DFT results

ordered PtCoSi0.5Ge0.5 in P4mm, tetragonal
functional: SevenNet-l3i5 (machine-learned potential)
Hill-averaged shear modulus G_H: 28.91 GPa
aggregate Young's modulus Y (VRH): 82.83 GPa
single-crystal elastic constant C11: 245.2 GPa
single-crystal elastic constant C12: 178.0 GPa
single-crystal elastic constant C13: 173.8 GPa
single-crystal elastic constant C33: 305.0 GPa

Ba2Se3 in Cmc21, (010) surface, 8.8 Å film
functional: PBEsol
calculated electronic band gap: 1.41 eV

Pd3TeSe3 in Cm, monoclinic
functional: SG4
remark: doubtful: it includes the strain energy of another functional's geometry
enthalpy of mixing ΔH_mix from the C2/m end members Pd3Te4 and Pd3Se4: 10.99 meV atom⁻¹

ordered NaIn0.5Ga0.5Se2 in I-4, tetragonal, (100)-oriented surface, 6.7 Å thick layer
functional: HSEsol
calculated electronic band gap: 2.06 eV

Ti3C2Si in P63/mmc, Ba substituting for Ti (6-fold site), 1 in 24
functional: PBEsol
density of electronic states g(E) within roughly 0.4 eV on either side of the Fermi level: 0.346 states/eV per atom

Nb4NiPt3Si8 in I-42m, tetragonal
functional: PBEsol
density of electronic states g(E) within roughly 0.4 eV on either side of the Fermi level: 0.486 states/eV per atom
enthalpy of mixing ΔH_mix from the P4/nmm end members NbNiSi2 and NbPtSi2: -3.865 meV atom⁻¹

TlCrVI6 in P312
functional: HISS
highest spin magnetic moment among all atomic sites: 3.340 μ_B

La8SiSb5 in I-4, tetragonal, neutral Vac(La) (3-fold site), periodic cell with 28 atoms
functional: HSE03
density of electronic states g(E) within roughly 0.4 eV on either side of the Fermi level: 0.715 states/eV per atom

ordered Ga0.2Al0.8P0.8As0.2 in I-4, tetragonal
functional: TASK
calculated largest spacing between adjacent energy levels near the Fermi level: 2.474 eV
calculated energy of the lowest unoccupied state relative to the highest occupied state: 2.474 eV

Zr2Ti4NbN7 in R-3m
functional: HISS
density of electronic states g(E) within roughly 0.4 eV on either side of the Fermi level: 0.315 states/eV per atom

D019 Fe3Ga in P63/mmc, hexagonal, Pt(Fe), 16.7% Pt substitution
functional: HSE06
density of electronic states g(E) within roughly 0.4 eV on either side of the Fermi level: 0.326 states/eV per atom
spin polarization ratio near the Fermi energy: -29.64 %
net spin magnetic moment per cell: 14.63 μ_B
highest spin magnetic moment among all atomic sites: 3.147 μ_B

NbCr2Pd9 in P4/mmm, tetragonal
functional: r2SCAN
lattice constant a: 3.912 Å
c lattice constant: 11.73 Å

D03-ordered Fe3Al, As(Fe) (next to 8 Fe), 1 of 24 replaced
functional: PET-OMat-S (machine-learned potential)
substitution energy: 0.06 eV

Cr2Fe in Fmmm, orthorhombic, (010)-oriented surface, 9.7 Å thick layer
functional: PBEsol+DMFT
largest long-lived d-shell local moment in the paramagnetic state: 1.445 μ_B
largest instantaneous d-shell magnetic moment: 2.540 μ_B

CsClF in I4/mmm
functional: SOGGA
CBM effective mass: 1.92 m_e

SrSeO3 in Pnma, Fe substituting for Se, 1 in 8
functional: HSE06
lattice constant a: 12.82 Å
b-axis length: 5.599 Å
c lattice constant: 4.349 Å
average bond length at the dopant site (3 nearest neighbors): 1.726 Å
relative change in volume per atom: 0.594 %

Sc2IrAl in P4/mmm, tetragonal
functional: BEEF-vdW
E_form: -0.76 eV per atom

NaSrRu2O6 in Pmc21, orthorhombic, neutral Sr(Na), periodic cell with 40 atoms
functional: HSE06
density of electronic states g(E) within roughly 0.4 eV on either side of the Fermi level: 0.113 states/eV per atom
net spin magnetic moment per cell: 19 μ_B
highest spin magnetic moment among all atomic sites: 1.437 μ_B

hexagonal La2O3, Br(O) (4-fold site), 1 of 27 replaced
functional: r2SCAN
lattice constant a: 4.008 Å
c lattice constant: 6.144 Å
average bond length at the dopant site (4 nearest neighbors): 2.848 Å
relative change in volume per atom: 4.017 %

Rb2TeO4 in I4/mmm, tetragonal, neutral F(i), periodic cell with 35 atoms
functional: r2SCAN
net spin magnetic moment per cell: 1 μ_B
highest spin magnetic moment among all atomic sites: 0.137 μ_B

Ag3Cu2 in P4/mmm, tetragonal
functional: PBEsol
frequency of the lowest Γ-point optical mode (negative values denote imaginary frequencies): 43.87 cm⁻¹

Ti2VC2 in C2/m, monoclinic
functional: PBEsol
V/N: 11.2 Å^3/atom

FeNi3P2 in C2/c, monoclinic, neutral Vac(Ni) (6-fold site), periodic cell with 24 atoms
functional: PBEsol
largest displacement of a host atom: 0.128 Å

HfMoSn3Se10 in Cm, monoclinic, nanosheet, 2-layer
functional: rVV10
cleavage energy E_cl: 0.43 J m⁻²

MoPt4 in I4/mmm, (110) surface, 3.9 Å film
functional: r2SCAN
density of electronic states g(E) within roughly 0.2 eV on either side of the Fermi level: 1.337 states/eV per atom

Ba3P2S8 in P-3m1, trigonal
functional: r2SCAN
V/N: 25.9 Å^3/atom

In2MnZr2S6 in C2/m, monoclinic, Cd(In), 1 of 6 replaced
functional: PBEsol
remark: not the ground state
calculated energy of the lowest unoccupied state relative to the highest occupied state: 0.000 eV

RhAsS in P213, cubic, (001)-oriented surface, 8.6 Å thick layer
functional: PBEsol
E_surf: 1.33 J m⁻²

Fe4Al3, (001)-oriented slab, roughly 10 Å in thickness, a {100} face of the cubic parent, outermost aluminum substituted with indium
functional: HISS
remark: doubtful
E_vac − E_F: 3.94 eV

BaV2F6 in P-31m
functional: r2SCAN
remark: not the ground state
E_form: -3.40 eV per atom

ordered Zr0.5Ti0.5Au3 in C2/m, monoclinic
functional: r2SCAN
density of electronic states g(E) within roughly 0.4 eV on either side of the Fermi level: 0.595 states/eV per atom

CaAl4O7 in C2/c, Cu substituting for Al (site 2 of 2), 1 in 16
functional: MS-B86bl
net spin magnetic moment per cell: 2 μ_B
highest spin magnetic moment among all atomic sites: 0.978 μ_B